a freestanding (111)-oriented HfO2 thin film 5 cation layers thick, cut from the ferroelectric orthorhombic Pca2_1 phase (polarized along c, with F⁻ and H⁺ adsorbed on the positive and negative surfaces respectively, each at a coverage of 1 per 45 Å²) was studied in r2SCAN+rVV10 (remark: not checked against measurements), where its surface stress component parallel to the 7.11 Å lattice vector (positive = tensile) equals 4.18 N/m, its surface stress in the in-plane direction orthogonal to the 7.11 Å edge of the surface cell (positive values tensile) equals 3.16 N/m and its absolute off-diagonal component of the surface stress tensor, with one axis along the 7.11 Å cell edge equals 0.01 N/m.